Calculated properties

According to HSE06+D3, COSe [R3m] (at 2 GPa) has a computed band gap of 4.77 eV.

According to DD-PBE0, ytterbium oxysulfide (Yb$_{2}$O$_{2}$S) [P$\bar{3}$m1, No. 164] (at 12 GPa) (remark: 4f levels left out) has a computed band gap of 4.62 eV.

At the HSE12s level, GeNi$_{3}$Pd$_{3}$Si$_{5}$ [P4mm, No. 99] (-3.6% uniaxial strain along [110], other dimensions held) shows a computed band gap of 0.00 eV.

According to DFT-HSE06, Si2H2Cl4 [P21/c] (+1.5% uniaxial strain along [001], other dimensions held) has a computed band gap of 5.81 eV.

At the DFT-HSE06 level, titanium niobium selenide (Ti$_{3}$NbSe$_{8}$) [P$\bar{3}$m1, No. 164] shows a computed band gap of 0.00 eV.

At the HSE03 level, iron antimonate (FeSbO$_{4}$) [I4$_{1}$md, No. 109] (-2.4% biaxial strain in the (001) plane) shows a computed band gap of 2.56 eV.

At the B1WC level, CFC-12 (CCl$_{2}$F$_{2}$) [Fdd2, No. 43] (at 4 GPa) shows a computed band gap of 7.30 eV.

According to DFT-HSE06, manganese silicide (Mn$_{4}$Si$_{7}$) [P$\bar{4}$c2, No. 116] (-1.6% uniaxial strain along [001]) has a computed band gap of 1.54 eV. When unstrained Mn4Si7 (P-4c2) is measured, the band gap is 0.6 eV (from intrinsic conduction above 500 C, compositions MnSi1.73 to MnSi1.75).

At the HSE03 level, ordered Hf$_{0.25}$Ti$_{0.75}$O$_{2}$ [C2/m, No. 12] shows a computed band gap of 3.13 eV.

According to HSE03, Y5CoHg4 [P4/mmm] (at 0.5 GPa) has a computed band gap of 0.00 eV.

According to DFT-HSE06, LuMnOTe$_{2}$ [C2/m, No. 12] has a computed band gap of 0.00 eV.

According to HSE12s, magnesium mercury manganese telluride (MgHgMn$_{2}$Te$_{4}$) [R3m, No. 160] (remark: not the ground state) has a computed band gap of 1.29 eV.